Simulation summary

[HSE06] CrNiP (space group P-62m, #189), As on the P site (As_P) (9-fold site), 1/9 substitution: electronic density of states near the Fermi level (within about 0.4 eV) = 0.175 states/eV per atom, near-EF spin polarization = 25.95 %, cell spin magnetic moment = 27.76 μB, maximum spin magnetic moment on a single atom = 3.371 μB